Calculated properties

Co2Pt in C2/m was studied in r2SCAN meta-GGA, where its volume equals 12.6 Å^3/atom. tetragonal Au2 O4 Sr1 in #88 was studied in HSE06 hybrid DFT, where its calculated smallest direct gap equals 3.27 eV and its calculated band gap with SOC equals 3.13 eV.